Computed values

At the r2SCAN+rVV10 level, PtS₄Sn in P-3m1 (remark: without LO-TO splitting) shows a highest optical phonon frequency at Γ of 363 cm^-1.